First-principles data

When the reaction [C4H9S]* + Ru(dmpd)2 → dmpd* + [C4H9S]Ru(dmpd) (Ru(dmpd)2 = bis(2,4-dimethylpentadienyl)ruthenium) at a full inhibitor layer of butanethiol (bound by BuSH → C4H9S* + ½ H2; 6.1 per nm²) on clean Cu(111) (A = 1.48 nm², P = 10 Pa) is calculated with transition-state theory on r²SCAN+rVV10 (remark: not checked against measurements; a surface atom is drawn up, over an unknown barrier; an inhibitor lifts off the surface, over an unknown barrier; from a constrained structure, not a true saddle; includes a rearrangement of the surface; with estimated vibrations), the activation energy for reaction out of the adsorbed state from the Arrhenius equation at 250 °C is 4.24 eV, the lg(A/s⁻¹) for the forward reaction of the adsorbed reactant, T = 250 °C is 14.4, the common logarithm of the forward reaction rate coefficient (per second, from the adsorbed state) at 250 °C is -26.5 and the log10 of the reaction probability per surface collision at 250 °C is -42.6.

We ran RPBE//r²SCAN+rVV10 on bis(acetylacetonato)dioxomolybdenum adsorbed on bare c-TaN(100) (distorted) (1.54 nm² periodic slab model) (remark: not checked against measurements; a structure isn't fully relaxed; crowded by its periodic images; its electronic state is in doubt; the adsorbed molecule has a nearly broken bond; the ideal slab's distortion is peculiar to this cell) and found that its E_ads of the molecule (negative = bound) is -3.80 eV.

We ran rev-vdW-DF2//r²SCAN+rVV10 on the reaction AlEt3 → AlEt2* + Et* (AlEt3 = triethylaluminium) at a full inhibitor layer of butanethiol (bound by BuSH → C4H9S* + ½ H2; 5.7 per nm²), less one molecule per cell, on clean Ru(0001) (1.57 nm² periodic slab model) (remark: not checked against measurements) and found that its E(adsorbed products) − E(separated reactants) is -0.31 eV.

When the reaction Hf(NMe2)4 → Hf(NMe2)3* + NMe2* (Hf(NMe2)4 = tetrakis(dimethylamido)hafnium) at a full inhibitor layer of aniline (bound by aniline → C6H6N* + ½ H2; 3.5 per nm²) on W(110) surface covered by half a monolayer of oxygen on triply coordinated sites in a (2×1) pattern (1.70 nm² periodic slab model) is calculated with optB88-vdW//r²SCAN+rVV10 (remark: not checked against measurements; from a constrained structure, not a true saddle; the inhibitors move aside, over an unknown barrier), the saddle-point energy relative to the isolated reactants is 1.63 eV and the reaction barrier from the adsorbed state is 2.43 eV.

When the reaction Ru(chd)(CO)3 → Ru(CO)3* + chd* (Ru(chd)(CO)3 = tricarbonyl(1,3-cyclohexadiene)ruthenium) on disordered RuO2 on Ru(0001) with an OH density of 3.8 nm⁻² (ruthenium native-oxide model) (A = 1.57 nm², P = 10 Pa) is calculated with transition-state theory on optB88-vdW//r²SCAN+rVV10 (remark: r2SCAN+rVV10 missed its lab check on sticking probabilities; a lower, reacted state exists; its electronic state is in doubt; one patch of a glass that a learned potential made; the saddle may be that of another motion; with estimated vibrations), the common logarithm of the forward reaction rate coefficient (per second, from the adsorbed state) at 250 °C is -2.9.

When tricarbonyl(trimethylenemethane)ruthenium adsorbed on a full inhibitor layer of (dimethylamino)trimethylsilane (bound by SiMe3(NMe2) + H* → SiC3H9* + C2H7N; 2.8 per nm²), less one molecule per cell, on ZnO(0001) (wurtzite, hydroxylated, bridging OH 5.6/nm²) (A = 1.44 nm², P = 10 Pa) is calculated with transition-state theory on rev-vdW-DF2//r²SCAN+rVV10 (remark: not checked against measurements; the polar slab has an unscreened field; with estimated vibrations), the log10 θeq of the intact molecule at 250 °C, neglecting reactions is -8.1.

We ran transition-state theory on optB88-vdW//r²SCAN+rVV10 on tetrakis(dimethylamido)hafnium adsorbed on a full inhibitor layer of (3-aminopropyl)triethoxysilane (bound by APTES → SiC9H22NO3* + H*; 1.7 per nm²), less one molecule per cell, on amorphous Si3N4 with 4.3 NH2 and 4.3 NH per nm² (1.16 nm² cell) (remark: not checked against measurements; one patch of a glass that a learned potential made; the slab has a lower form; with estimated vibrations) and found that its log10 k_des (k_des in s⁻¹) for desorption of the intact molecule at 150 °C is 11.4.

When the reaction [C8H17O3P]H* + MoCl5 → [C8H17O3P]MoCl4* + HCl at a full inhibitor layer of octylphosphonic acid (bound by OctPO3H2 → PC8H18O3* + ½ H2; 5.0 per nm²) on bare TiN(100) (1.78 nm² cell) is calculated with optB88-vdW//r²SCAN+rVV10 (remark: not checked against measurements), the E(adsorbed products) − E(separated reactants) is -0.87 eV and the overall reaction energy, separated reactants to separated products is -0.12 eV.

We ran r²SCAN+rVV10 on the reaction Mo(PhEt)2 → Mo(PhEt)* + PhEt (Mo(PhEt)2 = bis(ethylbenzene)molybdenum) on bare amorphous HfO2 surface (1.19 nm² periodic slab model) (remark: an unconfirmed saddle; one patch of a glass that a learned potential made) and found that its Bader partial charge on the reacting O atom in the transition-state structure is -1.32 e and its Bader partial charge on the reacting Mo atom in the transition-state structure is 1.21 e.

When the reaction Hf(OtBu)4 → C16H35HfO4* + H* (by C-H scission; Hf(OtBu)4 = tetrakis(tert-butoxo)hafnium) on bare (110) face of NiAl (0.92 nm² periodic slab model) is calculated with RPBE//r²SCAN+rVV10 (remark: not checked against measurements), the E(adsorbed products) − E(separated reactants) is 3.43 eV.

When tricarbonyl(trimethylenemethane)ruthenium adsorbed on a full inhibitor layer of aniline (bound by aniline + OH* → C6H6N* + H2O; 4.3 per nm²) on amorphous InGaZnO4 with 6.9 OH per 100 Å² of surface (1.16 nm² periodic slab model) is calculated with r²SCAN+rVV10 (remark: not checked against measurements; one patch of a glass that a learned potential made; the slab has a lower form), the E_ads of the molecule (negative = bound) is -0.58 eV.

When RuO4 adsorbed on a full inhibitor layer of (dimethylamino)dimethyl(octyl)silane (bound by SiMe2(nOct)(NMe2) + H* → SiC10H23* + C2H7N; 2.8 per nm²), less one molecule per cell, on amorphous SiO2 with 4.1 OH per 100 Å² of surface (1.45 nm² periodic slab model) is calculated with HSE06-D3(BJ)//r²SCAN+rVV10 (remark: not checked against measurements; a better pose may have been missed; one patch of a glass that a learned potential made; the reference layer relaxed to a lower form; the slab has a lower form), the E_ads of the molecule (negative = bound) is -0.49 eV.

We ran r²SCAN+rVV10 on the reaction MoOCl4* + H2 → MoHCl4(OH)* on amorphous MoO3 with 4.1 OH per nm² (a model of molybdenum's native oxide), carrying the product of O-H* + MoCl5 → O-MoCl4* + HCl (with that O pulled off the surface) (1.46 nm² periodic slab model) (remark: not checked against measurements; one patch of a glass that a learned potential made; the precursor's own reaction is doubtful) and found that its E(adsorbed products) − E(separated reactants) is 0.82 eV.

We ran rev-vdW-DF2//r²SCAN+rVV10 on the reaction O-[C8H11O2Si]* + MoO2Cl2 → O-MoO2Cl* + [C8H11O2Si]Cl at a full inhibitor layer of trimethoxy(phenyl)silane (bound by SiPh(OMe)3 + H* → SiC8H11O2* + CH4O; 1.8 per nm²), less one molecule per cell, on amorphous Al2O3 with 7.2 OH per 100 Å² of surface (1.11 nm² periodic slab model) (remark: not checked against measurements; one patch of a glass that a learned potential made; the slab has a lower form) and found that its E(adsorbed products) − E(separated reactants) is -0.36 eV.

We ran HSE06-D3(BJ)//r²SCAN+rVV10 on the reaction MoO2Cl2 → MoOCl2(H)* + O* (in which the surface's Si-Ge bond parts, with what it took from the surface in brackets) at a full inhibitor layer of (dimethylamino)trimethylsilane (bound by SiMe3(NMe2) + H* → SiC3H9* + C2H7N; 3.3 per nm²) on Si0.5Ge0.5(100), with OH on each dimer's Si and H on its Ge, on alternate sides of the row (1.22 nm² cell) (remark: not checked against measurements; one random arrangement of the alloy; other bonds change too) and found that its E(adsorbed products) − E(separated reactants) is -0.16 eV.

We ran transition-state theory on HSE06-D3(BJ)//r²SCAN+rVV10 on the reaction O-H* + MoCp2H2 → O-MoH(C5H5)2* + H2 (MoCp2H2 = bis(cyclopentadienyl)dihydridomolybdenum) on amorphous Ta2O5 with 4.7 OH per 100 Å² of surface (A = 1.27 nm², P = 10 Pa) (remark: r2SCAN+rVV10 missed its lab check on sticking probabilities; a lower path may exist; a structure isn't fully relaxed; one patch of a glass that a learned potential made; the slab has a lower form) and found that its activation energy for reaction out of the adsorbed state from the Arrhenius equation at 250 °C is 1.58 eV, its common logarithm of the forward reaction rate coefficient (per second, from the adsorbed state) at 250 °C is -2.4, its base-10 logarithm of the reverse rate coefficient in s⁻¹ at 250 °C is -0.5 and its log10 of the reaction probability per surface collision at 250 °C is -5.8.

When the reaction Hf(MeCp)2Me(OMe) → Hf(MeCp)2Me* + OMe* (Hf(MeCp)2Me(OMe) = methoxo(methyl)bis(methylcyclopentadienyl)hafnium) on bare TiSi2(001) in the C54 phase (1.57 nm² periodic slab model) is calculated with rev-vdW-DF2//r²SCAN+rVV10 (remark: not checked against measurements; other bonds change too; the slab has a lower form), the reaction energy to the adsorbed products relative to the separated reactants (annealed surface) is -1.94 eV.

We ran optB88-vdW//r²SCAN+rVV10 on the reaction Ge-H* + HfCl4 → Ge-Cl* + HfHCl3 on H/Ge(100)-(2×1) at one H per dimer atom (1.28 nm² periodic slab model) (remark: r2SCAN+rVV10 missed its lab check on barriers) and found that its reaction barrier from the adsorbed state is 1.10 eV and its saddle-point energy relative to the isolated reactants is 0.47 eV.

We ran transition-state theory on ωB97M-V//r²SCAN+rVV10 on H2 adsorbed on hydroxylated monoclinic ZrO2(-111), with 4.5 bridging OH per nm², carrying the product of O-H* + Mo(NtBu)2(NMe2)2 → O-Mo(NtBu)2(NMe2)* + HNMe2 (A = 1.33 nm², P = 10 Pa) (remark: not checked against measurements) and found that its log10 θeq of the intact molecule at 250 °C, neglecting reactions is -7.6.